crystal  system  functional  remark  log10 of the fractional coverage of physisorbed or chemisorbed intact molecules in equilibrium with the gas at 250 °C, not counting reactions
hydroxylated monoclinic HfO2(-111) slab with a terminal OH density of 2.3 nm⁻² and a bridging OH density of 2.3 nm⁻²  tricarbonyl(trimethylenemethane)ruthenium adsorbed on a full inhibitor layer of (dimethylamino)trimethylsilane (bound by SiMe3(NMe2) + H* → SiC3H9* + C2H7N; 3.1 per nm²), A = 1.31 nm², P = 10 Pa  transition-state theory on optB88-vdW//r²SCAN+rVV10  not checked against measurements; with estimated vibrations  -9.2